Q: What does DFT (r2SCAN) give for NaIO3 (R3c)?
A: The r2SCAN-calculated ε_inf is 3.36.

Q: What does r2SCANh give for BaTi2O3F4 (Fmm2)?
A: The calculated VBM–CBM gap is 4.60 eV.

Task: estimate the a fit to the RPA's screening (on r2SCAN's bands) result for Ge3SiS8 (I-4).
Answer: inverse screening radius 1.23 Å⁻¹

Q: What does r2SCAN+U give for Ti5Ge3O16 (P-4m2)?
A: The ρ is 4.45 g/cm³.

Task: estimate the hybrid DFT (HSE06) result for Li2In2AlGe2As (Cmc21).
Answer: calculated minimum vertical gap between the valence and conduction bands 0.80 eV

Task: estimate the hybrid DFT (HSE06) result for KNaLiAs (P63mc).
Answer: calculated minimum vertical gap between the valence and conduction bands 0.63 eV

Task: estimate the DFT (r2SCAN) result for Zn2GeON2 (I-4m2).
Answer: elastic shear modulus 78 GPa and elastic modulus (E) 204 GPa

Q: What does DFT (r2SCAN) give for SrB2O4 (P21/c)?
A: The ρ is 3.35 g/cm³ and the atomization energy per atom is 6.56 eV per atom.

Q: What does hybrid DFT (HSE06) give for Zr2Co2SnTe (P-4m2) (temperature: 300)?
A: The lattice thermal conductivity along the most conductive direction at 300 K from the Boltzmann transport equation with HSE06 is 22.08 W/m·K, the κL,avg (300 K, isotopically pure, BTE, HSE06) is 23.51 W/m·K, the relative contribution of four-phonon processes to the scattering of heat-carrying modes at 300 K, from the Boltzmann transport equation with HSE06 is 4.4 %, the phonon mean free path at 50% cumulative lattice thermal conductivity at 300 K (BTE, HSE06) is 39.7 nm, the phonon thermal conductivity along a at 300 K from the BTE with HSE06 force constants is 21.61 W/m·K and the κph,b (300 K, HSE06 BTE) is 21.61 W/m·K.

Q: What does DFT (r2SCAN) give for Cs8AlO4 (Ibam)?
A: The ρ is 2.93 g/cm³, the energy relative to competing phases is -8 meV/atom, the atomization energy per atom is 3.01 eV per atom and the DOS(EF) is 0.30 per eV per atom.

Q: What does r2SCAN+DMFT at 600 K with a fixed double counting, paramagnetic, with an assumed rate for phonons give for Fe3Ag3Zn2 (P4/mmm) (double counting: fixed, bands: r2scan, kelvin: 600)?
A: The ρ (paramagnetic, DMFT, T = 600 K) is 82 uOhm cm and the DMFT thermopower in the paramagnetic state at 600 K is 1 μV K⁻¹.

Q: What does DFT (r2SCAN) give for In4S3 (Pnma)?
A: The total magnetic moment per atom is 0.00 Bohr magnetons per atom.

Q: What does r2SCAN+rVV10 give for Cs2MgGeTe4 (C2/c)?
A: The total magnetic moment per atom is 0.00 Bohr magnetons per atom.

Task: estimate the G₀W₀@r2SCAN, before the exciton result for GeSe2 (I-42d).
Answer: calculated G0W0 band gap without excitonic effects 3.07 eV

Q: What does hybrid DFT (HSE06) give for Be2GeO4 (I-42d)?
A: The total magnetic moment per atom is 0.00 Bohr magnetons per atom.

Q: What does r2SCAN+rVV10 give for the (001) surface of ZrTl3 (I4/mmm)?
A: The surface energy is 0.71 J m-2.

Q: What does Boltzmann equation in r2SCAN, with Br's mass set to 127 give for Cs2ZnAlAs2Br (I-4m2) (temperature: 300, mass of: Br, mass: 127.0)?
A: The r2SCAN Boltzmann-transport lattice thermal conductivity κ_lat at 300 K, averaged over x, y and z, with the mass of one element artificially changed is 1.53 W/m·K, the lattice thermal conductivity along the most conductive direction at 300 K (BTE, r2SCAN, atomic mass of one element changed) is 1.99 W/m·K, the lowest directional κL at 300 K (r2SCAN, phonon BTE, mass of one element altered) is 0.62 W/m·K, the lattice thermal conductivity anisotropy κ_max/κ_min at 300 K with one element's mass changed (BTE, r2SCAN) is 3.21, the mean phonon thermal conductivity of the isotopically pure crystal at 300 K from the Boltzmann transport equation in r2SCAN, with the mass of one element altered is 1.54 W/m·K and the average phonon linewidth-to-frequency ratio at 300 K from the r2SCAN Boltzmann transport equation with the mass of one element modified is 2.10 %.

Q: What does DFT (PBEsol) give for the (10-10) Co3Be3SiB2 surface (P-62m) (nonmagnetic calculation)?
A: The E_vac − EF is 4.66 eV.

Q: What does DFT (r2SCAN) give for VP4 (C2/c)?
A: The E_f is -0.45 eV per atom.

Q: What does DFT (r2SCAN) give for Re4Os4Ge13 (C2/c)?
A: The volume is 15.3 Å³/atom.

Task: estimate the r2SCAN, from the Fermi surface result for B2 IrAl.
Answer: directionally averaged Drude plasma energy 4.38 eV

Task: estimate the hybrid DFT (HSE06) result for Hf3O2S4 (C2/m) (carriers: electrons).
Answer: HSE06 electron effective mass along the lightest direction 0.26 m₀, me* (HSE06, heaviest direction) 23.13 m₀, assured DOS mass md* for electrons from HSE06 1.34 m₀, n-type Fermi surface complexity factor Nv*K* from HSE06 5.8, assured Nv*K* for electrons (HSE06) 2.8 and smallest HSE06 direct gap between the first and second conduction bands near the band edge 0.63 eV

Q: What does DFT (PBEsol) give for DyCuZnGa2 (I4mm) (remark: 4f moments left out)?
A: The total magnetic moment per atom is 0.00 Bohr magnetons per atom.

Q: What does Boltzmann equation in the hybrid HSE06 give for NiPd3O4 (Pnnm) (temperature: 300)?
A: The mean ratio of phonon linewidth to phonon frequency at 300 K from the Boltzmann equation with HSE06 force constants is 0.48 % and the relative weight of the Wigner coherence term in κ_lat at 300 K (BTE with the HSE06 hybrid functional) is 0.60 %.

Task: estimate the r2SCAN+U result for MoO2F (I4/m) (remark: the magnetic order is undecided).
Answer: site magnetic moment (max.) 0.43 μB, μ0M 0.21 T and energy change from FM to the most stable non-FM ordering 0.0 meV per magnetic atom

Task: estimate the DFT (r2SCAN) result for Sr21La6O26 (P1).
Answer: incompressibility 94 GPa

Q: What does Boltzmann equation in PBEsol give for vacancy-ordered double perovskite Cs2SnCl6 (Fm-3m) (temperature: 300)?
A: The mean frequency-normalised phonon broadening at 300 K from Boltzmann transport with the PBEsol functional is 11.66 %.

Task: estimate the r2SCAN+rVV10 result for Ruddlesden-Popper Ba2ZrO4 (I4/mmm).
Answer: total magnetic moment per atom 0.00 Bohr magnetons per atom

Task: estimate the Boltzmann equation in r2SCAN result for MgBeGeO4 (Pnma) (temperature: 300).
Answer: BTE-calculated mean phonon thermal conductivity κph at 300 K using the r²SCAN functional 16.72 W/m·K, r2SCAN phonon thermal conductivity κph in the direction of poorest heat conduction at 300 K 10.6 W/m·K, κph anisotropy ratio (max/min, 300 K, r2SCAN-BTE) 1.91, mean relative phonon linewidth at 300 K (BTE, r2SCAN) 1.08 % and relative coherence contribution to the lattice thermal conductivity at 300 K (BTE, r2SCAN) 2.79 %

Q: What does vdW-DF3-opt2 give for NbTe3 (Cmcm)?
A: The E_f is -0.38 eV per atom.

Task: estimate the DFT (r2SCAN) result for Se6S2 (P21/c).
Answer: calculated VBM–CBM gap 1.86 eV

Task: estimate the r2SCAN+U result for Ag3Cu5O4 (C2/m).
Answer: volume 14.7 Å³/atom